Computed values

| Compound | Space group | Functional | Result |
|---|---|---|---|
| C13H11ClN2O2 | P-1 | r2SCAN+rVV10 | N 2p orbital occupancy per atom 3.7; normalized first moment of the occupied N 2p projected density of states about the VBM -6.10 eV; Cl 3p orbital occupancy per atom 5.1; normalized first moment of the occupied Cl 3p projected density of states about the VBM -3.11 eV |
| AsCoOSm | P4/nmm | DFT-r2SCAN | ΔH_f -2.0 eV per atom |
| BaF₄OV | Pca2₁ | r2SCAN+U shifted to the HSE06 gap | refractive index along the a axis at 589 nm 1.79; b-axis refractive index at 589 nm 1.68; n (E ∥ c, λ = 589 nm) 1.92 |
| Co₃Ir₂Ni₂ | C2/m | DFT-r2SCAN | mean Co Bader volume 10.1 Å^3; mean Ni Bader volume 10.2 Å^3; mean Ir Bader volume 16.5 Å^3 |
| LaPd₅ScSi₂ | P4/mmm | DFT-r2SCAN | bare conduction-electron plasma energy E_p 3.18 eV; energy of the lowest-lying plasmon 12.82 eV; plasmonic quality factor −ε_1/ε_2 at 633 nm 0.07; solar energy absorption of an opaque layer 42 %; T_lum (film thickness 10 nm) 22 %; width of the photon-energy range with hyperbolic dispersion 0.00 eV |
| SnV4S8 | F-43m | r2SCAN shifted to the HSE06 gap | static refractive index n(0) 3.26; optical dielectric constant 10.6; refractive index at 589 nm 3.16; threshold energy for direct absorption of 1 per micrometer 1.30 eV; computed absorption onset relative to the band gap 0.10 eV; threshold energy for direct absorption of 10 per micrometer 1.42 eV |
| Au₃Zn₆Zr | P2₁/m | DFT-r2SCAN | atomic volume 17 Å³ per atom |
| F₄MgMn | C2/c | r2SCAN+U | electron density-of-states effective mass 0.56 m_0; N_c at 300 K 1e+19 cm^-3; energy offset of the next same-spin conduction band 1.03 eV; hole effective mass 15 m_0; m_h* (DOS) 15 m_0; effective valence band density of states (300 K) 1.4e+21 cm^-3 |